First-principles data

C2H2 on the Al-terminated (100) surface of NiAl | detailed balance with unit sticking on RPBE//rev-vdW-DF2 (remark: the same calculation in rev-vdW-DF2 missed its lab check on binding energies) | desorption rate constant at 200 °C, log10(k/s⁻¹) -9.6 | desorption rate constant at 300 °C, log10(k/s⁻¹) -5.0 | desorption rate constant at 400 °C, log10(k/s⁻¹) -1.7
clean ZrN(100) surface after uptake of 19.1 Cl atoms/nm², reaction HCl(g) → Cl(surface) + 1/2 H2(g), 0.84 nm^2 surface supercell | rev-vdW-DF2//r2SCAN+rVV10 (remark: not checked against measurements; a rebuilt layer, which a real surface needn't reach; its electronic state is in doubt; the slab may be too thin) | avg. reaction energy, zero to current coverage -1.26 eV
HZO (Pc), substitutional Ta on the Hf site (Ta_Hf), polar orthorhombic phase, Hf and Zr in alternate (001) planes, charge 0, spin 1/2, about C1 symmetry, nucleus: Zr with 7 O at 2.04 to 2.26 Å, 3.46 Å from the atom with the most spin | r2SCAN on HSE06 geometries (remark: hardly checked against measurements for such a metal; the isotropic part is numerically unsure by about 3 MHz; the isotropic part lacks core polarization; in a test radical the isotropic part was over 25% off the all-electron value) | isotropic ⁹¹Zr HFCC -6.26 MHz
monolayer NbOCl2 in the NbOI2 structure, biaxially strained by -1%, initialized in a polar state and then relaxed | DFT (LDA) (remark: not checked against measurements; it has no polar well) | periodicity along the metal-oxygen chain axis 3.783 Å | lattice constant along the halogen-bridged axis 6.525 Å | distance between the top and bottom atomic planes 3.86 Å | metal pairing distortion, long minus short metal–metal distance across the halide bridges 0.745 Å | 2D stress along the metal-oxygen chain axis, positive if tensile -1.73 N/m | 2D stress along the halogen-bridged axis (tensile positive) -0.68 N/m